{"compound": "La3TeO3", "space_group": "No. 148", "method": "SevenNet-l3i5 (machine-learned potential)", "shear modulus (Hill average) [GPa]": 30.01, "Young's modulus (Hill average) [GPa]": 77.42, "elastic constant C11 [GPa]": 111.7, "elastic constant C12 [GPa]": 56.59, "elastic constant C13 [GPa]": 34.61, "elastic constant C33 [GPa]": 88.08}
{"compound": "Co2NiPd", "space_group": "No. 129", "method": "PET-OMat-S (machine-learned potential)", "shear modulus (Hill average) [GPa]": 85.05, "Young's modulus (Hill average) [GPa]": 220.1, "elastic constant C11 [GPa]": 323.1, "elastic constant C12 [GPa]": 79.70, "elastic constant C13 [GPa]": 142.6, "elastic constant C33 [GPa]": 231.8}
{"compound": "B6PBi3Sb2", "space_group": "No. 156", "method": "DFT-r2SCAN", "shear modulus (Hill average) [GPa]": 78.77, "Young's modulus (Hill average) [GPa]": 185.7, "elastic constant C11 [GPa]": 205.5, "elastic constant C12 [GPa]": 48.10, "elastic constant C13 [GPa]": 31.31, "elastic constant C33 [GPa]": 235.6}
{"compound": "Co7Ag", "space_group": "No. 187", "method": "MACE-MPA-0 (machine-learned potential)", "shear modulus (Hill average) [GPa]": 70.28, "Young's modulus (Hill average) [GPa]": 186.1, "elastic constant C11 [GPa]": 279.2, "elastic constant C12 [GPa]": 134.4, "elastic constant C13 [GPa]": 108.9, "elastic constant C33 [GPa]": 324.2}
{"compound": "Hg3ZnS4", "space_group": "No. 38", "method": "Stillinger-Weber (force field)", "shear modulus (Hill average) [GPa]": 22.67, "Young's modulus (Hill average) [GPa]": 61.26, "Poisson's ratio (Hill average)": 0.351, "longitudinal speed of sound in a polycrystal [km/s]": 3.769, "transverse speed of sound in a polycrystal [km/s]": 1.806, "elastic Debye temperature [K]": 210.3}
{"compound": "Rh6SnPb", "space_group": "No. 12", "system": "ordered, space group C2/m", "method": "PET-OMAD-S (machine-learned potential)", "shear modulus (Hill average) [GPa]": 87.32, "Young's modulus (Hill average) [GPa]": 232.4, "highest zone-centre vibration of the computed cell [cm⁻¹]": 219.6, "energy relative to the Cmmm order [meV/atom]": -2.344, "Poisson's ratio (Hill average)": 0.331, "longitudinal speed of sound in a polycrystal [km/s]": 5.166}
{"compound": "Ca3Ag3As2Sb", "space_group": "No. 189", "method": "MACE-MPA-0 (machine-learned potential)", "shear modulus (Hill average) [GPa]": 33.42, "Young's modulus (Hill average) [GPa]": 83.98, "elastic constant C11 [GPa]": 100.3, "elastic constant C12 [GPa]": 31.42, "elastic constant C13 [GPa]": 38.15, "elastic constant C33 [GPa]": 101.2}
{"compound": "V3IrN", "space_group": "Pm-3m", "method": "MACE-MPA-0 (machine-learned potential)", "shear modulus (Hill average) [GPa]": 88.56, "Young's modulus (Hill average) [GPa]": 234.8, "elastic constant C11 [GPa]": 368.4, "elastic constant C12 [GPa]": 151.9, "elastic constant C44 [GPa]": 77.41, "Poisson's ratio (Hill average)": 0.325}
{"compound": "LuAgPb", "space_group": "No. 186", "method": "PET-OMat-S (machine-learned potential)", "shear modulus (Hill average) [GPa]": 27.55, "Young's modulus (Hill average) [GPa]": 72.10, "elastic constant C11 [GPa]": 104.8, "elastic constant C12 [GPa]": 62.63, "elastic constant C13 [GPa]": 40.74, "elastic constant C33 [GPa]": 80.09}
{"compound": "Ta5Cr2", "space_group": "No. 12", "system": "at the lattice parameters of Ta5Mo2", "method": "MACE-MPA-0 (machine-learned potential)", "shear modulus (Hill average) [GPa]": 59.17, "Young's modulus (Hill average) [GPa]": 158.2, "Poisson's ratio (Hill average)": 0.337, "longitudinal speed of sound in a polycrystal [km/s]": 4.179, "transverse speed of sound in a polycrystal [km/s]": 2.074, "elastic Debye temperature [K]": 267.4}
{"compound": "Mn6GaGe", "space_group": "No. 187", "method": "MACE-MPA-0 (machine-learned potential)", "shear modulus (Hill average) [GPa]": 60.40, "Young's modulus (Hill average) [GPa]": 148.1, "elastic constant C11 [GPa]": 192.8, "elastic constant C12 [GPa]": 76.93, "elastic constant C13 [GPa]": 17.21, "elastic constant C33 [GPa]": 206.6}
{"compound": "Cs2AgAuTe2", "space_group": "No. 187", "method": "WC", "shear modulus (Hill average) [GPa]": 15.41, "Young's modulus (Hill average) [GPa]": 39.38, "elastic constant C11 [GPa]": 67.90, "elastic constant C12 [GPa]": 36.62, "elastic constant C13 [GPa]": 12.58, "elastic constant C33 [GPa]": 34.10}
{"compound": "Ag2HgSnSTe3", "space_group": "No. 8", "method": "PET-OMat-S (machine-learned potential)", "shear modulus (Hill average) [GPa]": 12.35, "Young's modulus (Hill average) [GPa]": 33.14, "Poisson's ratio (Hill average)": 0.342, "longitudinal speed of sound in a polycrystal [km/s]": 2.902, "transverse speed of sound in a polycrystal [km/s]": 1.422, "elastic Debye temperature [K]": 149.3}
{"compound": "Ru21B6Sn2", "space_group": "No. 225", "method": "MACE-MPA-0 (machine-learned potential)", "shear modulus (Hill average) [GPa]": 109.1, "Young's modulus (Hill average) [GPa]": 291.1, "elastic constant C11 [GPa]": 433.1, "elastic constant C12 [GPa]": 221.7, "elastic constant C44 [GPa]": 111.4, "Poisson's ratio (Hill average)": 0.334}
{"compound": "Zn3Hg2S4Se", "space_group": "No. 119", "method": "Stillinger-Weber (force field)", "shear modulus (Hill average) [GPa]": 20.33, "Young's modulus (Hill average) [GPa]": 55.72, "elastic constant C11 [GPa]": 109.2, "elastic constant C12 [GPa]": 50.18, "elastic constant C13 [GPa]": 58.02, "elastic constant C33 [GPa]": 93.11}
{"compound": "Ag5Cu2Au", "space_group": "No. 1", "method": "EAM (force field)", "shear modulus (Hill average) [GPa]": 34.92, "Young's modulus (Hill average) [GPa]": 95.22, "highest zone-centre vibration of the computed cell [cm⁻¹]": 194.3, "energy relative to the Pmm2 order [meV/atom]": 2.020, "Poisson's ratio (Hill average)": 0.363, "longitudinal speed of sound in a polycrystal [km/s]": 3.805}
{"compound": "Cs2HfF4I2", "space_group": "No. 139", "method": "DFT-r2SCAN", "shear modulus (Hill average) [GPa]": 3.91, "Young's modulus (Hill average) [GPa]": 10.55, "Poisson's ratio (Hill average)": 0.348}
{"compound": "AlInN2", "space_group": "P3m1", "method": "PET-OMat-S+D3(BJ) (machine-learned potential)", "shear modulus (Hill average) [GPa]": 80.22, "Young's modulus (Hill average) [GPa]": 205.4, "elastic constant C11 [GPa]": 262.2, "elastic constant C12 [GPa]": 102.0, "elastic constant C13 [GPa]": 87.46, "elastic constant C33 [GPa]": 329.7}
{"compound": "Mn2PtPd", "space_group": "No. 47", "method": "PET-OMat-S (machine-learned potential)", "remark": "not the ground state", "shear modulus (Hill average) [GPa]": 50.28, "Young's modulus (Hill average) [GPa]": 132.5, "Poisson's ratio (Hill average)": 0.318, "longitudinal speed of sound in a polycrystal [km/s]": 4.080, "transverse speed of sound in a polycrystal [km/s]": 2.109, "elastic Debye temperature [K]": 284.4}
{"compound": "RaP2O6", "space_group": "No. 162", "method": "DFT-r2SCAN", "shear modulus (Hill average) [GPa]": 79.42, "Young's modulus (Hill average) [GPa]": 201.9, "elastic constant C11 [GPa]": 341.6, "elastic constant C12 [GPa]": 98.33, "elastic constant C13 [GPa]": 56.28}
{"compound": "K2PbI4", "space_group": "Imma", "method": "DFT-r2SCAN", "shear modulus (Hill average) [GPa]": 8.04, "Young's modulus (Hill average) [GPa]": 20.61, "Poisson's ratio (Hill average)": 0.281, "longitudinal speed of sound in a polycrystal [km/s]": 2.471, "transverse speed of sound in a polycrystal [km/s]": 1.363}
{"compound": "tetragonal BaWO4", "system": "initial structure: C2/c", "method": "DFT-PBEsol", "remark": "doubtful: a label or description may not fit the structure that was computed", "shear modulus (Hill average) [GPa]": 25.18, "Young's modulus (Hill average) [GPa]": 66.65, "elastic constant C11 [GPa]": 97.95, "elastic constant C12 [GPa]": 59.33, "elastic constant C13 [GPa]": 43.79}
{"compound": "MgBi2O6", "space_group": "No. 162", "method": "DFT-r2SCAN", "shear modulus (Hill average) [GPa]": 51.81, "Young's modulus (Hill average) [GPa]": 134.3, "elastic constant C11 [GPa]": 227.8, "elastic constant C12 [GPa]": 119.5, "elastic constant C13 [GPa]": 63.37}
{"compound": "Cd3Hg2S4Se", "space_group": "No. 119", "method": "Stillinger-Weber (force field)", "shear modulus (Hill average) [GPa]": 31.97, "Young's modulus (Hill average) [GPa]": 81.53, "elastic constant C11 [GPa]": 106.2, "elastic constant C12 [GPa]": 31.28, "elastic constant C13 [GPa]": 43.27, "elastic constant C33 [GPa]": 95.73}